Calculated properties

crystal  space group  system  method  remark  result  expt.
YNbS₄  P2/c  -  PBEsol  -  E_form -1.39 eV atom⁻¹  -
InSnIBr₂  C2/m  -  PBEsol  doubtful  mean clamped-ion dielectric constant 7.026; n_avg (long-wavelength limit, mean over directions) 2.651  -
Cu3Al  P63/mmc  -  HSE06  doubtful: it includes the strain energy of another functional's geometry  E_form -0.18 eV atom⁻¹  Cu3Al (phase not stated): formation enthalpy = -16.8 kcal/mol (298 K)
InAl₄Sb₅  Imm2  -  r²SCAN  -  a-axis lattice constant 4.418 angstrom; b lattice parameter 22.10 angstrom; cell parameter along the c axis 6.248 angstrom; density 4.527 g/cm³; average nearest-neighbour interatomic distance 2.685 angstrom  -
Ta₃W₂  I4/mmm  fixed Ta₃Nb₂ cell  r²SCAN  -  electrical resistivity at 300 K 14.0 μΩ cm  unstrained Ta0.6W0.4 (alloy, Im-3m): resistivity = 31 μΩ cm (polycrystal, powder metallurgy, read from smoothed curve)
Bi2AsP5S12  Pm  -  rVV10  doubtful: the cell and its end members may not have kept one structure  energy of mixing ΔE_mix (reference states: BiAs₃S₆ and BiP₃S₆, both in space group P21/m) -0.551 meV atom⁻¹  -
Ag2HgI4  P-42m  -  r²SCAN  without LO-TO splitting  highest optical phonon frequency at Γ 118 cm⁻¹  -
BaSrAg2Zn2  P-3m1  -  PET-OMAD-S (machine-learned potential)  -  min. optical phonon freq. at Γ (imag. as negative) 61.96 cm⁻¹  -
2H-WSe₂  -  (0001)-plane biaxial strain: +1.5%  GW (G0W0 from HSE06)  -  computed direct band gap 1.860 eV  unstrained WSe2 (2H, P63/mmc): smallest direct gap = 1.73 eV
ScTi  Pmma  -  PET-OMAD-S (machine-learned potential)  -  S-wave velocity of the polycrystalline material 2.581 km/s; θD from the mean sound velocity 318.4 K  -
InAlSe₃  Cc  -  LDA  -  min. optical phonon freq. at Γ (imag. as negative) 47.80 cm⁻¹  -
ZrTa₅Al₃C₃  Cm  -  PET-MAD-S 1.6 (machine-learned potential)  -  S-wave velocity of the polycrystalline material 3.072 km/s; θD from the mean sound velocity 413.3 K  -
SrSc2O4  Ama2  +0.5% biaxial strain in the (010) plane  r²SCAN  -  average volume per atom 17.1 Å³/atom  -
Sc₄C₂SSe  P6̄m2  -  PBEsol  doubtful  ab-plane electron-phonon resistivity at 300 K 42.16 μΩ cm; c-axis resistivity due to electron-phonon scattering at 300 K 139.1 μΩ cm; λep 0.192; conduction-electron mean free path at 300 K 11.42 nm  -
LiPtIn₂  Fm3̄m  -  PBEsol  -  compression modulus 99 GPa  -
Co₃Ni  P6̄m2  -  SOGGA11  -  average volume per atom 11.5 Å³/atom  -
Pb₄Br₄ICl₃  Cm  -  LDA  doubtful: it includes the strain energy of another functional's geometry  energy of mixing ΔE_mix (reference states: PbBrI and PbBrCl, both in space group P21/m) 30.14 meV atom⁻¹  -
PdRuF₆  R3̄  (0001)-plane biaxial strain: +0.5%  r²SCAN  -  computed Eg 0.00 eV  -
Pb2SeTe  R-3m  -3% biaxial strain in the (0001) plane  r²SCAN  -  strain along the (0001) plane normal 3.123 %  -
MnGaSi  I4/mmm  (001)-plane biaxial strain: +1%  PBEsol+DMFT  -  computed Eg 0.00 eV  -
Tl₂BaSn₂Te₄  C2/m  ε_[010] = -1.5%, uniaxial  HSE06  -  computed Eg 0.65 eV  -
SnGeSSe  R3m  -  MACE-MPA-0 (machine-learned potential)  -  compression modulus 31 GPa  -
TlAsF6  R-3  -3% biaxial strain in the (11-20) plane  r²SCAN  -  energy relative to the unstrained structure 4.294 meV atom⁻¹; ⟨σ∥⟩ (tension positive) -1.659 GPa  -
chalcopyrite BeSiN₂  -  -  HSE06  -  computed direct band gap 4.872 eV  -
HfZrTi₂S₈  P3m1  ε_[112̄0] = -1%, uniaxial  MACE-MPA-0+D3(BJ) (machine-learned potential)  -  min. optical phonon freq. at Γ (imag. as negative) 18.48 cm⁻¹  -
Cs₂Rb₂Au₂HCl  P2/m  -  HISS  -  compression modulus 10 GPa  -
MgNb₂B₆  P6/mmm  -  r²SCAN  -  average volume per atom 9.2 Å³/atom  -
clausthalite (PbSe)  -  under biaxial strain of +1% in the (110) plane, other dimensions fixed  rVV10  -  energy relative to the unstrained structure 2.126 meV atom⁻¹; ⟨σ∥⟩ (tension positive) 1.094 GPa  -
Ru2Ni  P-3m1  -  LDA  -  near-Fermi-level density of states (DOS, window half-width ≈ 0.2 eV) 1.405 states/eV per atom; Fermi velocity averaged over the Fermi surface 3.616 10⁵ m/s  -
AlSiP  P3m1  -4.5% biaxial strain in the (0001) plane, other dimensions held  r²SCAN  -  computed direct band gap 2.376 eV  -
CaAuAs  P-6m2  +1.5% uniaxial strain along [1-100]  r²SCAN  without LO-TO splitting  highest optical phonon frequency at Γ 183 cm⁻¹  -
InGa₂AlO₆  R3̄  (0001)-plane biaxial strain: -0.75%  r2SCAN+D3(BJ)-ATM  -  low-frequency dielectric constant 12.6  -